Relaxed structures from a DFT study of these cases:
- C on O's site with added H near the interface of amorphous Al2O3 on β-Ga2O3(-201)
- C on O's site near the interface of amorphous Al2O3 on β-Ga2O3(-201)

They can include metastable forms and reference structures, such as a clean host or a free molecule. Learned potentials proposed many of the starting structures, and made any amorphous part.

A periodic cell (Al48CGa60HO161, net moment 1 μB), relaxed in r2SCAN:
271
Lattice="10.5862 0 0 0.3246 10.5813 0 0 0 25.3893" pbc="T T T"
Al 0.46 9.934 0.029
Ga 5.968 8.678 0.124
Ga 3.677 6.655 0.218
Ga 9.877 2.252 0.348
Ga 7.825 0.141 0.418
Ga 1.688 4.232 0.449
O 3.376 4.853 0.828
O 5.446 6.937 0.785
O 7.602 9.073 1.037
O 0.981 2.668 1.091
O 0.397 5.513 1.075
O 4.762 9.949 1.105
O 9.589 0.465 1.18
O 3.879 1.908 1.241
O 6.203 4.017 1.163
O 8.386 6.13 1.162
O 6.65 1.429 1.267
O 2.607 7.689 1.285
O 10.485 8.487 1.31
O 1.846 10.425 1.316
O 8.807 3.381 1.407
Ga 6.454 5.877 2.021
Ga 4.338 3.755 2.088
Ga 2.075 1.595 2.233
Ga 1.036 7.181 2.246
Ga 8.688 8.018 2.183
Ga 3.211 9.271 2.166
Ga 5.066 0.785 2.42
Ga 7.268 2.891 2.484
Ga 9.379 4.939 2.478
Ga 10.839 10.106 2.629
O 4.937 5.302 3.131
O 2.762 3.203 3.168
O 7.119 7.352 3.153
O 3.313 0.379 3.298
O 5.501 2.52 3.334
O 9.892 6.707 3.259
O 7.665 4.63 3.359
O 2.069 6.023 3.428
O 4.285 8.18 3.414
O 1.483 8.824 3.407
O 0.626 1.069 3.491
O 9.256 9.439 3.455
O 6.453 10.247 3.509
O 8.325 1.758 3.6
O 10.519 3.92 3.57
Ga 3.781 6.489 3.954
Ga 5.986 8.526 4.012
Ga 1.656 4.351 4.072
Ga 7.791 0.093 4.154
Ga 10.008 2.256 4.154
Ga 9.748 6.873 5.13
Ga 3.182 0.518 5.156
Ga 5.369 2.645 5.19
Ga 7.553 4.762 5.208
Ga 1.372 8.948 5.248
O 4.886 0.956 5.711
O 7.067 3.075 5.749
O 9.26 5.197 5.727
O 0.842 7.271 5.741
O 3.059 9.425 5.741
O 4.216 3.837 5.942
O 1.485 4.482 5.936
O 6.4 5.96 5.933
O 3.659 6.6 5.861
O 8.602 8.048 5.939
O 5.858 8.701 5.892
O 7.679 0.254 5.995
O 2.048 1.712 5.962
O 9.862 2.382 6.001
O 10.783 10.162 5.98
Ga 4.845 5.383 6.938
Ga 4.091 8.343 6.932
Ga 0.494 1.129 6.99
Ga 8.098 2.021 7.013
Ga 2.665 3.249 6.973
Ga 10.278 4.136 6.992
Ga 1.892 6.225 6.957
Ga 7.048 7.479 6.951
Ga 9.226 9.579 6.98
Ga 6.245 10.476 6.964
O 2.518 7.772 7.947
O 9.303 0.767 8.008
O 6.534 1.442 8.001
O 0.905 2.895 8
O 8.721 3.563 8.017
O 3.101 5.016 7.986
O 0.343 5.652 8.006
O 5.272 7.119 7.971
O 7.458 9.218 7.974
O 4.7 9.884 7.952
O 1.532 0.055 8.211
O 3.705 2.182 8.197
O 5.893 4.329 8.199
O 8.083 6.415 8.206
O 10.255 8.523 8.227
Ga 5.382 2.66 8.748
Ga 3.234 0.492 8.755
Ga 7.576 4.758 8.817
Ga 9.774 6.841 8.795
Ga 1.376 8.95 8.768
Ga 5.162 7.233 9.842
Ga 7.343 9.322 9.829
Ga 9.184 0.905 9.863
Ga 0.766 3.04 9.863
Ga 2.973 5.142 9.857
O 0.29 1.348 10.411
O 2.477 3.459 10.399
O 4.67 5.564 10.432
O 6.858 7.66 10.412
O 9.001 9.819 10.455
O 6.083 10.509 10.468
O 3.094 0.625 10.609
O 8.01 2.115 10.616
O 5.278 2.766 10.622
O 10.191 4.228 10.641
O 1.813 6.327 10.65
O 3.979 8.413 10.595
O 1.246 9.077 10.623
O 7.471 4.894 10.675
O 9.665 6.988 10.658
Ga 6.374 1.434 11.44
Ga 1.366 0.273 11.609
Ga 4.601 9.949 11.616
Ga 3.507 2.418 11.665
Ga 8.645 3.65 11.711
Ga 5.708 4.545 11.735
Ga 0.25 5.753 11.686
Ga 7.89 6.626 11.716
Ga 2.44 7.854 11.657
Ga 10.088 8.723 11.674
O 1.976 1.806 12.639
O 4.681 1.17 12.675
O 4.129 3.954 12.668
O 6.315 6.101 12.702
O 8.531 8.159 12.67
O 2.889 9.598 12.659
O 10.791 10.237 12.654
C 7.525 0.562 12.821
O 9.747 2.581 12.85
O 6.951 3.436 12.781
O 9.131 5.425 12.784
O 0.692 7.524 12.781
O 5.674 8.91 12.807
O 1.312 4.688 12.85
O 3.46 6.846 12.943
H 7.276 1.516 13.275
Ga 9.334 0.864 13.392
Ga 0.84 3.018 13.406
Ga 7.37 9.372 13.38
Ga 2.975 5.156 13.463
Ga 5.151 7.288 13.47
Al 2.801 9.755 14.429
Al 4.665 1.24 14.483
Al 6.887 3.464 14.567
Al 9.147 5.516 14.607
Al 0.576 7.658 14.597
O 4.462 10.181 14.928
O 6.304 1.8 14.984
O 8.558 3.9 15.104
O 0.198 5.993 15.121
O 1.316 0.272 15.154
O 9.14 1.018 15.23
O 0.763 2.946 15.237
O 5.658 4.585 15.241
O 2.178 8.257 15.154
O 7.272 9.509 15.248
O 2.885 5.068 15.272
O 8.02 6.701 15.325
O 5.329 7.408 15.312
O 3.542 2.335 15.351
O 10.007 8.777 15.403
Al 1.877 1.74 16.022
Al 6.436 6.131 15.963
Al 7.319 0.692 16.122
Al 4.07 3.922 16.108
Al 5.572 9.084 16.148
Al 9.656 2.741 16.219
Al 10.517 10.371 16.204
Al 1.364 5.168 16.447
Al 8.476 8.308 16.42
Al 2.357 8.326 16.959
O 5.664 0.149 17.058
O 7.971 2.264 17.074
O 0.136 1.398 17.152
O 10.486 4.192 17.195
O 8.732 10.208 17.24
O 1.521 6.798 17.345
O 6.749 8.076 17.326
O 3.965 9.071 17.253
O 2.657 4.181 17.435
O 6.941 5.261 17.409
O 1.063 9.476 17.462
O 2.632 1.059 17.556
O 5.102 3.519 17.675
O 9.323 7.202 17.705
Al 4.115 0.157 17.918
Al 6.98 3.412 18.103
Al 1.109 0.445 18.299
Al 8.233 5.945 18.369
Al 3.815 4.112 18.732
Al 0.342 7.427 18.693
Al 7.798 0.542 18.823
Al 10.227 4.104 18.925
O 8.474 4.253 18.996
Al 6.632 8.268 19.107
O 6.63 1.916 19.179
O 10.71 5.749 19.56
O 2.108 7.906 19.633
O 4.379 0.441 19.671
O 4.178 5.558 19.668
O 7.492 6.808 19.722
O 4.928 8.335 19.711
O 7.547 9.631 19.702
O 9.146 0.688 19.896
O 0.471 2.873 19.868
O 10.306 8.588 19.926
O 1.177 0.175 19.967
O 3.491 2.935 20.01
Al 3.612 7.173 20.119
Al 5.22 2.063 20.288
Al 1.945 3.066 20.831
Al 4.418 9.708 20.797
Al 10.53 1.275 20.908
Al 1.235 9.104 20.856
Al 9.059 9.604 20.867
O 5.818 3.717 20.979
Al 5.033 5.296 21.346
Al 0.332 5.821 21.309
Al 7.991 6.495 21.396
O 1.669 4.658 21.678
O 9.245 5.238 21.841
O 4.091 6.86 21.806
O 2.92 9.425 21.774
O 8.648 8.032 21.928
O 10.603 10.239 21.926
O 5.397 1.472 21.986
O 1.576 1.822 21.966
O 0.908 7.324 22.007
O 6.412 6.237 22.077
O 5.549 9.312 22.086
O 9.498 2.209 22.242
O 8.145 10.549 22.319
Al 6.162 0.065 22.751
Al 5.611 3.133 22.771
O 4.293 4.408 22.776
Al 5.487 7.639 22.829
Al 8.894 3.735 22.9
Al 9.261 0.643 23.217
Al 2.651 4.755 23.18
O 7.197 3.703 23.499
Al 3.105 9.407 23.563
Al 1.739 1.715 23.688
Al 0.98 7.368 23.739
Al 8.627 8.285 23.678
O 6.919 7.956 23.997
O 3.057 0.528 24.11
O 2.063 3.403 24.161
O 2.196 6.13 24.222
O 9.867 7.036 24.244
O 4.271 8.156 24.193
O 1.527 8.949 24.267
O 0.237 1.023 24.365
O 5.275 2.416 24.417
O 9.758 4.141 24.413
O 9.412 9.723 24.405
O 6.202 10.494 24.507
O 8.258 1.666 24.68
Al 4.493 0.969 25.15
Al 6.825 2.88 25.154
Al 9.583 5.652 25.299

A periodic cell (Al48CGa60HO161, net moment 1 μB), relaxed in r2SCAN:
271
Lattice="10.5862 0 0 0.3246 10.5813 0 0 0 25.3893" pbc="T T T"
Al 0.462 9.932 0.03
Ga 5.971 8.679 0.126
Ga 3.68 6.657 0.22
Ga 9.879 2.255 0.346
Ga 7.829 0.143 0.421
Ga 1.691 4.235 0.444
O 3.38 4.855 0.824
O 5.45 6.94 0.788
O 7.605 9.075 1.037
O 0.985 2.671 1.086
O 0.4 5.515 1.072
O 4.764 9.953 1.103
O 9.592 0.469 1.179
O 3.881 1.912 1.238
O 6.205 4.019 1.158
O 8.389 6.134 1.159
O 6.652 1.434 1.263
O 2.611 7.692 1.283
O 10.49 8.492 1.306
O 1.85 10.429 1.313
O 8.812 3.388 1.404
Ga 6.46 5.881 2.022
Ga 4.343 3.761 2.088
Ga 2.08 1.602 2.231
Ga 1.041 7.187 2.245
Ga 8.694 8.023 2.182
Ga 3.214 9.276 2.167
Ga 5.069 0.793 2.421
Ga 7.272 2.899 2.481
Ga 9.384 4.947 2.477
Ga 10.845 10.113 2.628
O 4.941 5.309 3.131
O 2.765 3.21 3.165
O 7.125 7.359 3.154
O 3.317 0.386 3.297
O 5.505 2.529 3.331
O 9.897 6.718 3.253
O 7.667 4.641 3.352
O 2.075 6.03 3.426
O 4.291 8.187 3.412
O 1.49 8.832 3.405
O 0.633 1.077 3.488
O 9.262 9.447 3.451
O 6.46 10.255 3.503
O 8.331 1.765 3.592
O 10.526 3.928 3.564
Ga 3.786 6.497 3.955
Ga 5.991 8.535 4.009
Ga 10.013 2.265 4.147
Ga 1.662 4.358 4.073
Ga 7.798 0.102 4.151
Ga 9.749 6.898 5.125
Ga 3.191 0.531 5.155
Ga 5.374 2.662 5.19
Ga 7.558 4.783 5.202
Ga 1.377 8.963 5.246
O 4.895 0.97 5.705
O 7.074 3.094 5.737
O 9.266 5.22 5.711
O 0.846 7.286 5.736
O 3.063 9.44 5.74
O 4.216 3.854 5.935
O 1.49 4.495 5.937
O 6.405 5.974 5.938
O 3.661 6.614 5.861
O 8.604 8.075 5.932
O 5.861 8.718 5.888
O 7.688 0.274 5.988
O 2.061 1.727 5.966
O 9.876 2.4 5.993
O 10.792 10.179 5.975
Ga 4.846 5.396 6.938
Ga 7.049 7.509 6.948
Ga 4.094 8.359 6.931
Ga 0.503 1.144 6.986
Ga 8.108 2.044 7.002
Ga 2.68 3.261 6.98
Ga 10.291 4.16 6.976
Ga 1.893 6.244 6.956
Ga 9.229 9.604 6.98
Ga 6.253 10.496 6.963
O 2.519 7.792 7.948
O 4.704 9.901 7.947
O 9.319 0.792 7.998
O 6.548 1.461 7.986
O 0.916 2.911 7.999
O 8.727 3.604 7.981
O 3.1 5.034 7.985
O 0.344 5.674 8.004
O 5.273 7.136 7.969
O 7.46 9.248 7.976
O 1.534 0.083 8.227
O 3.725 2.198 8.209
O 5.882 4.33 8.198
O 8.086 6.45 8.19
O 10.264 8.545 8.217
Ga 3.247 0.507 8.761
Ga 5.407 2.654 8.783
Ga 7.566 4.789 8.765
Ga 9.774 6.869 8.789
Ga 1.379 8.973 8.77
Ga 5.161 7.278 9.839
Ga 7.32 9.399 9.839
Ga 9.182 0.943 9.85
Ga 0.796 3.05 9.856
Ga 2.976 5.168 9.854
O 2.495 3.483 10.407
O 4.668 5.605 10.428
O 6.854 7.718 10.405
O 9.008 9.851 10.435
O 5.758 0.019 10.467
O 0.267 1.396 10.465
O 8.045 2.234 10.496
O 3.081 0.649 10.611
O 7.461 4.968 10.625
O 3.979 8.459 10.59
O 1.236 9.1 10.627
O 5.304 2.788 10.653
O 10.229 4.245 10.65
O 1.82 6.352 10.656
O 9.666 7.013 10.65
Ga 6.488 1.521 11.54
Ga 1.363 0.273 11.608
Ga 8.618 3.722 11.559
Ga 4.636 10 11.621
Ga 3.532 2.417 11.657
Ga 5.693 4.568 11.71
Ga 0.257 5.793 11.688
Ga 7.876 6.673 11.695
Ga 2.45 7.889 11.653
Ga 10.065 8.757 11.684
O 1.963 1.821 12.621
O 4.62 1.168 12.697
O 6.967 3.436 12.716
O 4.132 3.969 12.67
O 6.317 6.103 12.694
O 8.531 8.148 12.692
O 2.876 9.611 12.663
O 10.776 10.282 12.663
C 7.479 0.521 12.794
O 9.129 5.43 12.754
O 0.684 7.541 12.783
O 5.652 8.902 12.811
O 1.315 4.711 12.863
O 3.455 6.865 12.945
O 9.7 2.704 12.992
Ga 9.213 0.828 13.37
Ga 0.936 3.036 13.44
Ga 7.348 9.388 13.398
Ga 2.988 5.179 13.461
Ga 5.152 7.289 13.469
H 9.233 3.162 13.792
Al 2.805 9.738 14.432
Al 4.668 1.199 14.485
Al 6.855 3.392 14.496
Al 9.142 5.542 14.567
Al 0.571 7.656 14.597
O 4.465 10.146 14.945
O 6.301 1.76 14.971
O 8.602 3.836 14.958
O 0.19 5.984 15.112
O 1.328 0.257 15.171
O 9.163 1.021 15.228
O 5.674 4.536 15.216
O 2.174 8.242 15.159
O 0.778 2.935 15.255
O 2.889 5.05 15.271
O 8.01 6.666 15.323
O 5.322 7.37 15.319
O 7.27 9.451 15.289
O 3.544 2.307 15.355
O 10.001 8.767 15.41
Al 6.427 6.086 15.938
Al 1.895 1.718 16.04
Al 7.311 0.675 16.112
Al 4.071 3.895 16.101
Al 5.576 9.052 16.163
Al 10.53 10.358 16.191
Al 9.673 2.695 16.266
Al 1.36 5.151 16.446
Al 8.456 8.303 16.42
O 7.972 2.3 17.03
Al 2.357 8.306 16.963
O 5.662 0.133 17.065
O 0.142 1.381 17.166
O 10.462 4.177 17.192
O 8.727 10.223 17.249
O 1.514 6.778 17.344
O 6.743 8.053 17.349
O 3.963 9.046 17.265
O 2.641 4.152 17.43
O 6.953 5.234 17.386
O 1.059 9.455 17.465
O 2.635 1.035 17.571
O 5.096 3.519 17.669
O 9.315 7.196 17.703
Al 4.117 0.132 17.925
Al 6.979 3.406 18.091
Al 1.111 0.418 18.307
Al 8.222 5.939 18.364
Al 3.804 4.102 18.727
Al 0.334 7.42 18.69
Al 7.789 0.51 18.835
Al 10.216 4.099 18.932
O 8.465 4.249 19
Al 6.623 8.249 19.121
O 6.632 1.903 19.158
O 10.707 5.742 19.558
O 2.102 7.894 19.631
O 4.383 0.428 19.675
O 4.17 5.549 19.663
O 7.484 6.788 19.726
O 4.921 8.325 19.721
O 7.541 9.611 19.717
O 9.139 0.675 19.903
O 0.466 2.865 19.867
O 10.301 8.576 19.928
O 1.172 0.161 19.975
O 3.488 2.924 20.006
Al 3.605 7.162 20.122
Al 5.223 2.054 20.28
Al 1.942 3.058 20.829
Al 4.415 9.699 20.804
Al 10.527 1.264 20.911
Al 1.23 9.088 20.863
Al 9.058 9.59 20.877
O 5.819 3.707 20.969
Al 5.032 5.285 21.341
Al 0.331 5.815 21.308
Al 7.989 6.482 21.4
O 1.669 4.652 21.674
O 9.246 5.228 21.841
O 4.087 6.846 21.807
O 2.917 9.413 21.777
O 8.646 8.019 21.931
O 10.601 10.227 21.931
O 5.404 1.464 21.979
O 1.573 1.815 21.965
O 0.907 7.319 22.006
O 6.409 6.227 22.08
O 5.546 9.303 22.092
O 9.495 2.199 22.241
O 8.144 10.536 22.325
Al 6.161 0.057 22.752
Al 5.612 3.124 22.766
O 4.293 4.394 22.767
Al 5.484 7.629 22.833
Al 8.895 3.726 22.9
Al 9.26 0.637 23.221
Al 2.653 4.751 23.175
O 7.196 3.697 23.494
Al 3.104 9.402 23.566
Al 1.74 1.711 23.688
Al 0.98 7.362 23.74
Al 8.626 8.281 23.681
O 6.918 7.951 23.998
O 3.058 0.523 24.108
O 2.065 3.399 24.157
O 2.194 6.124 24.219
O 9.867 7.031 24.242
O 4.268 8.147 24.194
O 1.526 8.945 24.267
O 0.238 1.02 24.363
O 5.275 2.409 24.412
O 9.759 4.136 24.411
O 9.413 9.719 24.408
O 6.201 10.489 24.507
O 8.26 1.664 24.678
Al 4.492 0.965 25.151
Al 6.822 2.876 25.152
Al 9.584 5.647 25.299

A periodic cell (Al48CGa60HO161, net moment 1 μB), relaxed in r2SCAN:
271
Lattice="10.5862 0 0 0.3246 10.5813 0 0 0 25.3893" pbc="T T T"
Al 0.467 9.931 0.035
Ga 5.978 8.677 0.135
Ga 3.687 6.655 0.222
Ga 7.838 0.14 0.428
Ga 9.886 2.254 0.352
Ga 1.698 4.234 0.446
O 3.387 4.853 0.827
O 5.457 6.938 0.796
O 7.613 9.073 1.045
O 0.993 2.669 1.091
O 0.405 5.513 1.079
O 4.771 9.948 1.111
O 9.6 0.466 1.186
O 3.889 1.907 1.244
O 6.214 4.015 1.165
O 8.396 6.131 1.171
O 6.66 1.429 1.271
O 2.62 7.689 1.291
O 10.498 8.49 1.316
O 1.859 10.426 1.318
O 8.824 3.385 1.417
Ga 6.469 5.881 2.029
Ga 4.352 3.759 2.09
Ga 2.089 1.598 2.233
Ga 8.702 8.022 2.192
Ga 3.223 9.272 2.174
Ga 1.051 7.183 2.25
Ga 5.08 0.788 2.424
Ga 7.282 2.896 2.487
Ga 9.394 4.945 2.486
Ga 10.855 10.109 2.635
O 4.951 5.305 3.136
O 2.777 3.207 3.168
O 7.135 7.357 3.166
O 3.33 0.382 3.303
O 5.516 2.523 3.337
O 9.909 6.716 3.264
O 7.677 4.637 3.363
O 2.087 6.029 3.432
O 4.303 8.185 3.424
O 1.505 8.831 3.412
O 0.643 1.074 3.49
O 9.272 9.444 3.462
O 6.468 10.252 3.515
O 8.34 1.762 3.602
O 10.538 3.927 3.572
Ga 3.799 6.494 3.962
Ga 6.002 8.532 4.024
Ga 1.675 4.355 4.073
Ga 7.807 0.099 4.16
Ga 10.024 2.262 4.15
Ga 9.771 6.893 5.135
Ga 3.211 0.528 5.16
Ga 5.392 2.655 5.194
Ga 7.575 4.777 5.214
Ga 1.403 8.96 5.253
O 4.913 0.965 5.72
O 7.09 3.088 5.749
O 9.284 5.215 5.722
O 0.868 7.285 5.745
O 3.089 9.437 5.755
O 4.241 3.849 5.945
O 1.512 4.494 5.936
O 6.425 5.976 5.945
O 3.684 6.612 5.87
O 5.882 8.717 5.907
O 7.703 0.266 6
O 2.077 1.726 5.958
O 9.891 2.394 5.996
O 8.625 8.065 5.953
O 10.812 10.172 5.978
Ga 4.87 5.395 6.945
Ga 0.526 1.141 6.983
Ga 8.125 2.037 7.01
Ga 2.693 3.259 6.975
Ga 10.311 4.152 6.981
Ga 1.922 6.24 6.959
Ga 7.072 7.498 6.968
Ga 4.12 8.362 6.95
Ga 9.254 9.597 6.986
Ga 6.274 10.491 6.978
O 9.339 0.78 7.995
O 6.563 1.456 8.006
O 0.938 2.908 7.994
O 8.75 3.59 7.989
O 3.128 5.029 7.989
O 0.372 5.669 7.999
O 5.299 7.137 7.984
O 2.549 7.786 7.96
O 7.483 9.243 8
O 4.738 9.9 7.988
O 1.564 0.068 8.211
O 3.732 2.192 8.201
O 5.915 4.338 8.204
O 8.107 6.433 8.214
O 10.285 8.539 8.23
Ga 3.258 0.507 8.777
Ga 5.408 2.668 8.758
Ga 7.603 4.767 8.803
Ga 9.803 6.855 8.79
Ga 1.404 8.966 8.776
Ga 9.243 0.925 9.845
Ga 0.821 3.055 9.857
Ga 3.009 5.161 9.86
Ga 5.194 7.278 9.854
Ga 7.374 9.376 9.861
O 0.343 1.363 10.401
O 2.525 3.475 10.404
O 4.7 5.603 10.433
O 6.89 7.703 10.43
O 8.103 2.218 10.498
O 9.049 9.847 10.457
O 5.881 0.017 10.603
O 3.136 0.641 10.63
O 5.311 2.791 10.631
O 10.254 4.266 10.613
O 4.039 8.467 10.632
O 1.278 9.094 10.632
O 7.496 4.921 10.665
O 1.859 6.354 10.655
O 9.699 7.002 10.651
Ga 6.576 1.629 11.471
Ga 1.379 0.283 11.632
Ga 3.533 2.41 11.684
Ga 8.713 3.696 11.658
Ga 5.708 4.559 11.72
Ga 0.294 5.781 11.68
Ga 7.911 6.619 11.695
Ga 2.488 7.884 11.663
Ga 10.117 8.732 11.674
Ga 4.672 10.011 11.682
O 1.973 1.822 12.639
O 10.751 10.279 12.64
O 4.63 1.165 12.741
O 6.944 3.344 12.712
O 4.142 3.965 12.668
O 6.342 6.078 12.715
O 8.595 8.089 12.693
O 2.889 9.605 12.679
C 7.444 0.445 12.832
O 9.735 2.587 12.811
O 9.143 5.397 12.763
O 0.714 7.531 12.784
O 1.315 4.687 12.852
O 5.706 8.888 12.858
O 3.471 6.842 12.952
H 6.538 0.758 13.338
Ga 9.234 0.895 13.323
Ga 0.824 3.016 13.399
Ga 2.976 5.152 13.468
Ga 5.162 7.265 13.483
Ga 7.43 9.241 13.468
Al 2.782 9.726 14.447
Al 4.603 1.212 14.537
Al 6.877 3.383 14.515
Al 9.134 5.491 14.588
Al 0.557 7.638 14.6
O 6.266 1.751 14.989
O 4.437 10.142 14.965
O 8.534 3.87 15.061
O 10.767 5.971 15.115
O 1.289 0.246 15.155
O 9.086 0.987 15.185
O 0.726 2.924 15.227
O 5.658 4.518 15.213
O 2.157 8.231 15.169
O 2.875 5.051 15.277
O 8.004 6.666 15.319
O 5.322 7.355 15.334
O 7.262 9.438 15.309
O 3.496 2.317 15.381
O 9.978 8.75 15.404
Al 6.428 6.055 15.93
Al 1.829 1.718 16.031
Al 7.294 0.667 16.135
Al 4.05 3.9 16.114
Al 9.624 2.731 16.203
Al 5.556 9.036 16.187
Al 10.495 10.353 16.171
Al 8.448 8.286 16.443
Al 1.346 5.154 16.451
O 7.951 2.262 17.049
Al 2.332 8.305 16.975
O 5.636 0.127 17.069
O 0.103 1.377 17.129
O 10.463 4.174 17.188
O 3.942 9.039 17.278
O 8.718 10.209 17.253
O 2.636 4.174 17.444
O 6.924 5.234 17.402
O 1.493 6.778 17.352
O 6.736 8.06 17.368
O 1.029 9.454 17.459
O 2.594 1.03 17.561
O 5.083 3.507 17.674
O 9.301 7.182 17.714
Al 4.083 0.135 17.927
Al 6.966 3.395 18.093
Al 1.065 0.421 18.297
Al 8.202 5.929 18.374
Al 3.801 4.107 18.735
Al 0.319 7.409 18.698
Al 7.786 0.519 18.838
Al 10.211 4.09 18.922
O 8.457 4.238 18.994
Al 6.619 8.252 19.135
O 6.621 1.9 19.172
O 10.698 5.732 19.564
O 2.097 7.892 19.634
O 4.364 0.431 19.677
O 4.171 5.551 19.673
O 7.478 6.787 19.738
O 4.917 8.326 19.732
O 7.538 9.617 19.726
O 9.139 0.675 19.903
O 0.461 2.86 19.865
O 10.293 8.571 19.933
O 1.161 0.158 19.966
O 3.484 2.927 20.012
Al 3.601 7.163 20.129
Al 5.212 2.053 20.286
Al 1.936 3.054 20.828
Al 4.408 9.702 20.808
Al 10.525 1.261 20.913
Al 1.226 9.089 20.859
Al 9.053 9.59 20.881
O 5.814 3.707 20.977
Al 5.03 5.285 21.349
Al 0.326 5.808 21.311
Al 7.986 6.481 21.41
O 1.664 4.646 21.677
O 9.242 5.225 21.849
O 4.083 6.846 21.816
O 2.91 9.413 21.78
O 8.642 8.019 21.939
O 10.598 10.226 21.933
O 5.396 1.461 21.985
O 1.571 1.81 21.964
O 0.903 7.311 22.01
O 6.406 6.226 22.091
O 5.538 9.305 22.1
O 9.496 2.198 22.246
O 8.143 10.537 22.331
Al 6.158 0.056 22.757
Al 5.61 3.123 22.771
O 4.292 4.394 22.776
Al 5.481 7.628 22.839
Al 8.894 3.724 22.907
Al 9.262 0.635 23.225
Al 2.65 4.749 23.177
O 7.196 3.692 23.5
Al 3.104 9.397 23.568
Al 1.742 1.708 23.687
Al 0.978 7.358 23.743
Al 8.626 8.28 23.688
O 6.917 7.952 24.005
O 3.058 0.518 24.111
O 2.066 3.395 24.159
O 2.191 6.118 24.225
O 4.266 8.142 24.201
O 9.866 7.029 24.251
O 1.526 8.94 24.271
O 0.241 1.017 24.368
O 5.276 2.406 24.418
O 9.759 4.133 24.419
O 9.415 9.717 24.415
O 6.203 10.488 24.513
O 8.265 1.664 24.687
Al 4.493 0.96 25.154
Al 6.824 2.871 25.155
Al 9.587 5.645 25.307
